{"compound": "β-Si3N4(0001) with 6.0 NH2 and 6.0 NH per nm²", "system": "reaction N-SiHCl2* + NH2 → N-SiCl2* + NH3 (hydrogen abstraction by a radical; following N-H* + SiHCl3 → N-SiHCl2* + HCl; the grafted Si is bonded to one NH of the surface), 1.50 nm² cell", "method": "r2SCAN+rVV10", "remark": "charges from the smooth valence density", "Bader charge of the reacting Si atom at the transition state [e]": 2.77, "Bader charge of the reacting H atom at the transition state [e]": -0.43, "Bader charge of the reacting N atom at the transition state [e]": -0.92}